Q: What does HSE06-D3(BJ)//r2SCAN+rVV10 give for the reaction O-[C2H6ClSi]* + MoCl5 → O-MoCl4* + [C2H6ClSi]Cl at a full inhibitor layer of dichlorodimethylsilane (bound by SiMe2Cl2 + H* → SiC2H6Cl* + HCl; 2.8 per nm²), less one molecule per cell, on amorphous SiO2 surface with an OH density of 4.1 nm⁻² (1.45 nm² of surface per supercell) (remark: not checked against measurements; one patch of a glass that a learned potential made; the slab has a lower form)?
A: The reaction energy to the adsorbed products, relative to the separated reactants is 0.05 eV and the ΔE_rxn (separated reactants → separated products) is -0.14 eV.

Task: estimate the ωB97M-V//ωB97X-D3(BJ) result for the gas-phase dissociation InMe2(NCO)⁺ → InMe2 + NCO⁺ (remark: not checked against measurements).
Answer: ΔE of dissociation at 0 K 6.84 eV